| compound | symmetry | method | mean phonon frequency ⟨ω⟩ for Ba atoms [1/cm] | mean phonon frequency ⟨ω⟩ for B atoms [1/cm] | mean phonon frequency ⟨ω⟩ for O atoms [1/cm] | mean phonon frequency ⟨ω⟩ for Br atoms [1/cm] |
|---|---|---|---|---|---|---|
| Ba2BO3Br | P-3m1, #164 | r2SCAN meta-GGA | 102 | 875 | 431 | 87 |